DFT results

r2SCAN predicts that Mg2Zn3CdSe4Te2 in P1, triclinic has a ΔHf of -0.92 eV atom⁻¹. DD-r²SCANH predicts that Sn3PtS4Se4 in P3m1, trigonal has a calculated band gap of 1.84 eV. PBE0+SOC gives ZnPbF6 in R-3, rhombohedral (remark: without LO-TO splitting) a highest-frequency Γ mode without LO–TO splitting of 585 cm-1. r²SCAN50 gives stannite Cu2CdSnSe4 in I-42m, tetragonal a calculated band gap of 3.37 eV. As measured, Cu2CdSnSe4 (I-42m) has a band gap of 0.89 eV (tetragonal). HSE06 gives Ca3AsClBr2 in P4/mmm, tetragonal a calculated band gap of 2.54 eV. PET-OMat-S (machine-learned potential) predicts that SrCuAgGeS3Se in P1, triclinic has a mean atomic volume of 23.0 Å3/atom. r²SCAN+D3(BJ) predicts that Pt3TeS5 in Cm (-3% uniaxial strain along [010]) has a mean atomic volume of 20.0 Å3/atom. r2SCAN predicts that Sr2MgCrO6 in I4/m, tetragonal has a calculated minimum direct band gap of 0.560 eV.